DFT results

According to PBEsol ΔSCF on r²SCAN+rVV10 geometries, a C atom (bonded to 2 H, C and Zn) of intact adsorbed ZnEt2 on hydroxylated (-111) face of monoclinic-phase HfO$_{2}$ bearing 2.3 terminal and 2.3 bridging OH groups per square nanometer (coverage 0.76 per nm²) (remark: its lab check passed, but had no case like this) has a C 1s binding energy (referenced to the vacuum level of the adsorbate-free surface, calibrated to one measured line) of 288.49 eV. According to r²SCAN ΔSCF on r²SCAN+rVV10 geometries, a C atom (in C2H6Al; bonded to 3 H and Al; one of 2 alike) of reacted AlHMe2 (inserted into a surface Si-Si bond) on Si(100)-(2×1):H with H–Si–Si–H dimers (coverage 0.85 per nm²) (remark: its lab check passed, but had no case like this; other products may be lower) has a C 1s binding energy (referenced to the vacuum level of the adsorbate-free surface, calibrated to one measured line) of 288.01 eV. At the PBEsol ΔSCF on r²SCAN+rVV10 geometries level, a C atom (in C4H12NOSi; bonded to 3 H and Si) of the adsorbed product of the step O-SiMe2(NMe2)* + N2O → O-SiMe(NMe2)(OMe)* + N2 (earlier: SiMe2(NMe2)2 binds at O-H and loses NMe2 as HNMe2) on α-cristobalite SiO$_{2}$(101) surface with 4.9 single silanol groups per nm² (coverage 0.61 per nm²) (remark: its lab check passed, but had no case like this; the product may have lower forms) shows a C 1s binding energy (referenced to the vacuum level of the adsorbate-free surface, calibrated to one measured line) of 290.42 eV. According to r²SCAN ΔSCF on r²SCAN+rVV10 geometries, a C atom (in C10H9Ru; bonded to H and 2 C, and to 2 Ru of the surface; one of 2 alike) of reacted RuCp2 (split into C10H9Ru (on Ru) and H (on Ru)) on adsorbate-free Ru(0001) (coverage 0.99 per nm²) (remark: its lab check passed, but had no case like this; other products may be lower) has an E$_{B}$(C 1s) (E$_{F}$ = 0, calibrated to one experimental line) of 284.55 eV. According to PBEsol ΔSCF on r²SCAN+rVV10 geometries, a C atom (in C2H6N; bonded to 3 H and N; one of 2 alike) of the adsorbed product of the step Ti(NMe2)4 → Ti(NMe2)3* + NMe2* on adsorbate-free Mo(110) (coverage 0.89 per nm²) (remark: its lab check passed, but had no case like this; the product may have lower forms) has an E$_{B}$(C 1s) (E$_{F}$ = 0, calibrated to one experimental line) of 285.39 eV. According to r²SCAN ΔSCF on r²SCAN+rVV10 geometries, a C atom (bonded to 2 H, C and Al; one of 2 alike) of intact adsorbed AlEt3 on amorphous Al$_{2}$O$_{3}$ with 7.2 F atoms/nm² (coverage 0.90 per nm²) (remark: its lab check passed, but had no case like this; one small patch, and a learned potential made the glass; the surface is metastable, as it has a lower form; partly dissociated, with a bond stretched by over 18%; a bond of the surface opens) has a C 1s binding energy (referenced to the vacuum level of the adsorbate-free surface, calibrated to one measured line) of 289.61 eV. At the r²SCAN ΔSCF on r²SCAN+rVV10 geometries level, a C atom (in C3H9Pt; bonded to 3 H and Pt, and to Ti of the surface; one of 2 alike) of reacted Pt(MeCp)Me3 (split into C3H9Pt (on Si and Ti) and C6H7 (on Ti)) on bare C54-TiSi2(001) (coverage 0.64 per nm²) (remark: its lab check passed, but had no case like this; the thin slab distorts; the surface is metastable, as it has a lower form; other products may be lower) shows an E$_{B}$(C 1s) (E$_{F}$ = 0, calibrated to one experimental line) of 284.37 eV. According to r²SCAN ΔSCF on r²SCAN+rVV10 geometries, a C atom (bonded to 3 C and Ru; one of 2 alike) of gaseous bis(ethylcyclopentadienyl)ruthenium (Ru(EtCp)2) (isolated molecule) (remark: its lab check passed, but lacked some of these elements) has a C 1s binding energy (referenced to the vacuum level, calibrated to one measured line) of 289.95 eV, a ΔE$_{B}$(C 1s) relative to C bound to 4 H in CH$_{4}$(g) of -0.89 eV, a C 1s initial-state shift vs. C bound to 4 H in CH$_{4}$(g) of 0.99 eV and a core-hole screening part of the C 1s CLS relative to C coordinated to 4 H in an isolated CH$_{4}$ molecule of -1.88 eV.